Calculated properties

We ran DFT-r2SCAN on RbNaCoMnSe3 [P-1] and found that its calculated band gap is 0.14 eV.
When cubic V3Ni2Ge [Fd-3m] is calculated with DFT-r2SCAN, the calculated band gap is 0.00 eV.
When a (110)-oriented surface of monoclinic Na2CoAlO4 [P2/m] (non-spin-polarized) is calculated with DFT-r2SCAN, the surface energy is 1.46 J/m².
When monoclinic MnFe3O2(PO4)2 [P2_1/c] is calculated with r²SCAN+U, the formation energy is -2.15 eV per atom.
As measured, GeSe3 (amorphous) has an optical gap of 2.04 eV (film, evaporated, as-deposited, Tauc plot). When orthorhombic GeSe3 [Pmn2_1] is calculated with r²SCAN+rVV10, the calculated band gap is 1.23 eV.
We ran the learned potential PET-OMATPES, at its own relaxed structure and not DFT's on monoclinic Cr2Si [C2/c] and found that its volume in a learned potential, at its own relaxed structure is 11.35 Å³ per atom, its formation energy in a learned potential, at its own relaxed structures is -0.260 eV per atom and its energy above rivals in a learned potential, at its own relaxed structures is 73 meV per atom.
When trigonal WSb2F [P-3] is calculated with r²SCAN+rVV10, the density is 8.33 g/cm³, the energy above competing phases is 80 meV/atom, the cohesive energy is 4.49 eV/atom and the states at Fermi level is 0.37 per eV per atom.
We ran DFT-r2SCAN on cubic Hf7Si [Im-3m] and found that its density is 12.66 g/cm³, its energy above competing phases is 345 meV/atom, its cohesive energy is 6.10 eV/atom and its states at Fermi level is 1.24 per eV per atom.